Calculated properties

Task: estimate the HSE06 result for Si on O's site in rutile GeO2 (P42/mnm).
Answer: d<sub>NN</sub>(Si–O) at q = +6 1.68 Å and off-center displacement of Si (charge state +6) 1.56 Å